Computed values

CuIn$_{2}$Sn$_{2}$ [C2/c], neutral copper vacancy defect ($\mathrm{Vac_{Cu}}$), 30-atom supercell, referenced to the pure elements
functional: rev-vdW-DF2
remark: doubtful: it includes the strain energy of another functional's geometry
defect formation enthalpy ΔH$_{f}$: 0.10 eV